BaPdIn (P213) | r2SCAN | formation energy: -0.67 eV atom⁻¹
orthorhombic Sr2PdAgIn4 (Amm2, orthorhombic) | r2SCAN | formation energy: -0.56 eV atom⁻¹